First-principles data

formula	system	method	remark	result
InGaZnO<sub>4</sub> in a low-density amorphous state at 4.75 g/cm³	O atom (bonded to 1 In, 1 Ga and 1 Zn; 2.68 Å from the defect) at an O vacancy (charge +2; the missing O was bonded to 1 In and 2 Ga; nearest metals In at 2.0 Å, Ga at 2.7 Å, Ga at 3.0 Å, Ga at 3.2 Å and Ga at 3.7 Å)	r²SCAN	such values missed their lab check; a learned potential made the glass; includes a lasting rearrangement of the glass	¹⁷O QCC (C_Q) 3.71 MHz; electric field gradient asymmetry parameter 0.57
amorphous InGaO_x (In/Ga = 3/1)	O atom (bonded to 4 In; 3.24 Å from the defect) at an O vacancy (charge +2; the missing O was bonded to 3 In and 1 Ga; nearest metals In at 2.4 Å, In at 2.4 Å, In at 2.7 Å, Ga at 3.0 Å and Ga at 3.5 Å)	HSE06 on r2SCAN geometries	such values missed their lab check; a learned potential made the glass; includes a lasting rearrangement of the glass	¹⁷O QCC (C_Q) -2.18 MHz